compound & space group & system & functional & remark & result \\
\hline
4H-silicon carbide & P63mc & vacant C site next to Si-site Ti, 4H polytype, charge +1, spin 1/2, on the hexagonal site of C and the quasi-cubic site of Si, about Cs symmetry, nucleus: Ti with 3 C at 2.00 to 2.13 Å, part of the defect and with the most spin & PBEsol on HSE06 geometries & transition-metal guests' couplings missed their lab check; much of the isotropic part may be the PAW potential's error; the orbital term is left out, and may be large & ⁴⁷Ti Fermi contact term a_iso 4.08 MHz \\
rutile titanium dioxide & P42/mnm & Ti-site Ga, charge 0, spin 1/2, about C1 symmetry, nucleus: Ti with 6 O at 1.91 to 2.02 Å, 4.57 Å from the atom with the most spin & HSE06 hybrid DFT & - & ⁴⁷Ti Fermi contact term a_iso -0.28 MHz; axial component of the ⁴⁷Ti hyperfine tensor, (A∥ − a_iso)/2 -0.14 MHz; ⁴⁷Ti quadrupolar coupling constant -17.9 MHz; η 0.27; ∫(ρ↑ − ρ↓) dV over the atom's Voronoi cell 0.000 electrons \\
monoclinic zirconia & - & Zr-site Ti, charge +1, spin 1/2, about C1 symmetry, nucleus: Ti with 7 O at 1.86 to 2.29 Å, part of the defect, 2.07 Å from the atom with the most spin & PBEsol on HSE06 geometries & transition-metal guests' couplings missed their lab check; a lower, rearranged state exists; much of the isotropic part may be the PAW potential's error; the orbital term is left out, and may be large & ⁴⁷Ti Fermi contact term a_iso 2.24 MHz \\
tetragonal strontium titanate & - & Ti-site Cu, charge -1, spin 1, about C1 symmetry, nucleus: Ti with 6 O at 1.91 to 2.01 Å, 3.9 Å from the atom with the most spin, mean of 3 alike & PBEsol on HSE06 geometries & hardly checked against measurements for such a metal; some of the distortion may be the host's own & ⁴⁷Ti Fermi contact term a_iso -4.01 MHz; axial component of the ⁴⁷Ti hyperfine tensor, (A∥ − a_iso)/2 -1.07 MHz \\
wurtzite GaN & P63mc & interstitial Ti, charge +1, spin 3/2, about C3v symmetry, nucleus: Ti with 6 N at 2.18 to 2.38 Å and 6 Ga at 2.34 to 2.56 Å, part of the defect and with the most spin & PBEsol on HSE06 geometries & transition-metal guests' couplings missed their lab check; the ground state is unsure; much of the isotropic part may be the PAW potential's error; the orbital term is left out, and may be large & ⁴⁷Ti Fermi contact term a_iso 15.6 MHz \\
β-Ga2O3 & C2/m & Ti on Ga's site next to a vacancy of Ga, charge 0, spin 1, on the Ga site with 4 O at a mean 1.84 Å and the Ga site with 4 O at a mean 1.84 Å, about C2h symmetry, nucleus: Ti with 6 O at 1.96 to 1.97 Å, part of the defect, 3.71 Å from the atom with the most spin & DD-PBE0 on HSE06 geometries & transition-metal guests' couplings missed their lab check & ⁴⁷Ti Fermi contact term a_iso 0.08 MHz; axial component of the ⁴⁷Ti hyperfine tensor, (A∥ − a_iso)/2 -0.09 MHz \\
monoclinic hafnium oxide & P21/c & Hf-site Ti, charge +1, spin 1/2, about C1 symmetry, nucleus: Ti with 7 O at 1.88 to 2.24 Å, part of the defect, 2.07 Å from the atom with the most spin & r2SCAN on HSE06 geometries & transition-metal guests' couplings missed their lab check; much of the isotropic part may be the PAW potential's error; the orbital term is left out, and may be large; in a test radical the isotropic part was over 25% off the all-electron value & ⁴⁷Ti Fermi contact term a_iso 4.95 MHz \\
silicon (Si) & - & Ti interstitial defect, charge +2, spin 1, about C3v symmetry, nucleus: Ti with 10 Si at 2.48 to 2.81 Å, part of the defect and with the most spin & r2SCAN on HSE06 geometries & transition-metal guests' couplings missed their lab check; much of the isotropic part may be the PAW potential's error; the orbital term is left out, and may be large; in a test radical the isotropic part was over 25% off the all-electron value & ⁴⁷Ti Fermi contact term a_iso -5.68 MHz \\
β-Si3N4 & P63/m & interstitial Ti, charge +2, spin 1, about S6 symmetry, nucleus: Ti with 6 N at 2.39 Å, part of the defect and with the most spin & DD-PBE0 on HSE06 geometries & transition-metal guests' couplings missed their lab check; much of the isotropic part may be the PAW potential's error; the orbital term is left out, and may be large & ⁴⁷Ti Fermi contact term a_iso 38.7 MHz \\
monoclinic HZO (HfZrO4) & Pc & Hf-site Ti, polar orthorhombic phase, Hf and Zr in alternate (001) planes, charge -2, spin 1, about C1 symmetry, nucleus: Ti with 7 O at 2.15 to 2.41 Å, part of the defect and with the most spin & HSE06 hybrid DFT & transition-metal guests' couplings missed their lab check; much of the isotropic part may be the PAW potential's error; the orbital term is left out, and may be large & ⁴⁷Ti Fermi contact term a_iso 41.3 MHz \\
cassiterite (tin dioxide) & - & Sn-site Ti, charge +1, spin 1/2, about C2v symmetry, nucleus: Ti with 6 O at 1.85 to 2.21 Å, part of the defect, 2.21 Å from the atom with the most spin & PBEsol on HSE06 geometries & transition-metal guests' couplings missed their lab check & ⁴⁷Ti Fermi contact term a_iso 1.31 MHz; axial component of the ⁴⁷Ti hyperfine tensor, (A∥ − a_iso)/2 -0.09 MHz \\
Si2N2O & Cmc21 & Ti on Si's site, charge -1, spin 1/2, about C1 symmetry, nucleus: Ti with 1 O at 1.84 Å and 3 N at 1.95 to 1.97 Å, part of the defect and with the most spin & PBEsol on HSE06 geometries & transition-metal guests' couplings missed their lab check; much of the isotropic part may be the PAW potential's error; the orbital term is left out, and may be large & ⁴⁷Ti Fermi contact term a_iso 25.7 MHz \\
cubic carbon (C) & Fd-3m & substitutional Ti atom, charge -1, spin 1/2, about D2d symmetry, nucleus: Ti with 12 C at 1.85 to 2.58 Å, part of the defect and with the most spin & r2SCAN on HSE06 geometries & transition-metal guests' couplings missed their lab check; much of the isotropic part may be the PAW potential's error; the orbital term is left out, and may be large; in a test radical the isotropic part was over 25% off the all-electron value & ⁴⁷Ti Fermi contact term a_iso 12.3 MHz \\